First-principles data

With r2SCAN+rVV10, we obtain for the etch step (*Si)(*SiH)2SiH + CF2(g) → (*SiH)2SiH-CF2-*Si (CF2 inserting into the Si-Si back bond) on Si(110), with one H on each top Si atom (1.25 nm² cell) a zero-point energy correction to the barrier relative to the adsorbed reactant of 0.04 eV, a transition-state ZPVE relative to that of the separated reactants of 0.05 eV, a ZPE(adsorbed reactant state) − ZPE(separated reactants) of 0.01 eV and a ZPE correction to the reaction energy (separated reactants → product) of 0.10 eV.